Sn2GeN4 (P2_1/m) | PBEsol | density 5.733 g/cm³ | mean distance to the nearest neighbour 1.922 Å | lattice constant a 8.519 Å | lattice constant b 3.308 Å | lattice constant c 8.605 Å | β of the conventional cell 119.0 °
Hf2ZrTiNb2N6 (C2) | PBEsol | formation energy -1.72 eV per atom
Ta3NbC4(010) surface (C2/m), thickness t = 6.3 Å | r2SCAN | surface energy 3.38 J/m²
silica (I-4), neutral O vacancy (site 1 of 2), supercell of 36 atoms | PBEsol | mean outward shift of the defect site's first shell of neighbours -0.327 Å | largest shift of a host atom 0.575 Å
LiSnSb (Cmc2_1) | PBEsol | density of states within about 0.2 eV of the Fermi level 0.297 states/eV per atom
CaCdCl4 (C2/m), ultrathin sheet, 2L | PBEsol+D3(BJ) | computed band gap 3.85 eV
SnGeSi10 (Cm), P substituting for Si (site 8 of 10), 5% P doping | LDA | computed gap between filled and empty levels 0.000 eV
magnesium germanium nitride(11-20) surface (P3m1), thickness t = 9.6 Å | HSE06 | electron affinity 3.64 eV